Computed values

RuCoAl (Cmcm) by PBEsol => E_f -0.2 eV/atom
orthorhombic Cr₃CP (Cmcm), ferromagnetic (100) sheets with alternating magnetization by r2SCAN => atomic volume 11 Å^3/atom
PdSn (Pnma), +0.8% uniaxial strain along [010] by r2SCAN => density of states N(E) averaged over approximately EF ± 0.2 eV 0.234 states/eV per atom, total energy per atom referenced to zero strain 0.159 meV atom⁻¹, uniaxial stress (tension positive) 0.364 GPa
rhombohedral ordered Cd₀.₂₅Hg₀.₇₅S (R3m), +0.8% [1-100] uniaxial strain by r2SCAN => cell parameter a 4.212 angstrom, c-axis length 40.92 angstrom, density 6.716 g/cc, average nearest-neighbour interatomic distance 2.564 angstrom, distance from mercury to the closest atom in its first coordination shell 2.568 angstrom, longest Hg bond length in the first coordination shell 2.576 angstrom
monoclinic La₄Rh₄InPb (C2/m) by r2SCAN => E_f -0.8 eV/atom
tetragonal ZrGaCd₂ (I4/mmm) by MS1 (remark: doubtful: it includes the strain energy of another functional's geometry) => E_f -0.2 eV/atom
orthorhombic Ga₄AlP₃As₂ (Imm2) by PET-OMAD-S (machine-learned potential) => E_f -0.4 eV/atom
Co6PtGe4 (P3m1) by PET-OMat-S (machine-learned potential) => compression modulus 155 GPa